Calculations on In substituting for Si in wurtzite SiGe (P63mc) (1 in 18) with DFT (PBEsol) yield an a-axis lattice constant of 3.924 angstrom, a cell length c of 6.513 angstrom, an average bond length at the dopant site (4 nearest neighbors) of 2.559 angstrom and a relative change in volume per atom of 1.393 %. With DFT (PBE), we obtain for a sheet of InTe an a-axis lattice constant of 4.391 angstrom, a lattice constant b of 6.151 angstrom, an average distance from each atom to its closest neighbor of 2.859 angstrom, a z_max − z_min of the atomic positions of 3.752 angstrom and a mean interatomic distance between tellurium and its 3 nearest neighbouring atoms of 2.904 angstrom.